DFT results

HfO2 on InGaZn4O7 (both amorphous), Zn atom (bonded to 3 O at 1.95 to 2.00 Å; 2.2 Å from the defect's centre; 1.5 Å into the amorphous InGaZn4O7 from the interface) at an O vacancy with added 2 H (charge +4; 0.5 Å into the amorphous InGaZn4O7 from the interface) in a stack by HSE06 (remark: one small model of the interface; includes a wider rearrangement of the stack; an unsure alignment; atoms move off their sites; the passivant doesn't stay bonded at the defect; the defect has rebonded away from its first site) → net charge on Zn from ground-state IAO population analysis 1.50 e